Q: What does LAK on r²SCAN geometries give for an O atom (bonded to 1 In, 1 Ga and 2 Zn; 3.37 Å from the defect) at an O vacancy holding two H (charge +2; as one H on metal and a hydroxyl; the missing O was bonded to 1 In, 2 Ga and 1 Zn; nearest metals Ga at 1.8 Å, Ga at 2.3 Å, In at 2.4 Å, Zn at 2.8 Å and Ga at 3.4 Å) in In-Ga-Zn oxide (amorphous, 2:3:1 metal atomic ratio) (remark: such values missed their lab check; a learned potential made the glass)?
A: The ¹⁷O quadrupole coupling constant (C_Q) is 0.85 MHz.

Task: estimate the B3LYP-D4/C-PCM result for the second transition state in the aqueous cleavage of the Si-O bond of Si(NH2)(OH)2-OSiH3 (a cluster model of silicon oxynitride) by H3PO4 with H3O⁺ (3 further explicit waters, etchant at 1 mol/L, its parts already together, associative path; at this point: Si-O forms).
Answer: interatomic distance r(Si-O) for the bond to the departing group 1.663 Å, magnitude of the imaginary frequency ν‡ 92 cm⁻¹, forming Si–O bond distance 2.385 Å and entering group–reaction centre–leaving group angle 169 °